We ran HSE06 on H_i near the amorphous SiO2/amorphous InGaZnO4 interface, model 2 (distance to interface 2 = 0.9 Å, in a-SiO2, CN(O) = 1 at q = +1, CN(Zn) = 1 at q = -1) (remark: one site in one model; one charge is only metastable; its depth differs with its charge; this method missed its lab check) and found that its Fermi level above the amorphous InGaZnO4 VBM at which charge states +1 and 0 have equal formation energy is 5.28 eV, its E_c − E(+1/0), amorphous InGaZnO4 is -2.65 eV, its Fermi level above the amorphous SiO2 VBM at which charge states +1 and 0 have equal formation energy is 6.05 eV, its E_c − E(+1/0), amorphous SiO2 is 1.42 eV, its Fermi level above the amorphous InGaZnO4 VBM at which charge states +1 and -1 have equal formation energy is 3.44 eV and its E_c − E(+1/-1), amorphous InGaZnO4 is -0.82 eV.